HSE06 (partly with r2SCAN force constants) + T-matrix and Boltzmann transport gives F in an interstitial position (F_i) in 3C-silicon carbide (1E20 defects/cc, defect charge +1, free-carrier scattering off) (remark: the same calculation in r2SCAN missed its lab check on dopants that give free carriers; the defect's scattering is probably a little low; from a small supercell, whose images affect the defect strongly; rough, as an atom is too loosely held to be harmonic) an average phonon-defect scattering rate at 2 THz due to force-constant changes only of 0.039 ns⁻¹, an average phonon-defect scattering rate at 3 THz due to force-constant changes only of 0.29 ns⁻¹, an average phonon-defect scattering rate at 4 THz due to force-constant changes only of 2.0 ns⁻¹, an average phonon-defect scattering rate at 6 THz due to force-constant changes only of 110 ns⁻¹, an average phonon-defect scattering rate at 8 THz due to force-constant changes only of 87 ns⁻¹ and an average phonon-defect scattering rate at 12 THz due to force-constant changes only of 55 ns⁻¹.

r2SCAN + T-matrix and Boltzmann transport predicts that F in an interstitial position (F_i) in β-gallium oxide in No. 12 (1E20 defects/cc, defect charge -1, free-carrier scattering off) (remark: this method missed its lab check on dopants that give free carriers; the defect's scattering is probably a little low; the longest shear waves are probably too slow) has an average phonon-defect scattering rate at 1 THz due to force-constant changes only of 0.26 ns⁻¹.